r2SCAN run on BeCdSe2 (P-4m2) (remark: doubtful: the cell and its end members may not have kept one structure) finished: ΔH_mix relative to BeSe (F4̄3m) and CdSe (F4̄3m) = 77.51 meV atom⁻¹
LAK run on Al4AsSb3 (Amm2) finished: theoretical band gap = 1.1 eV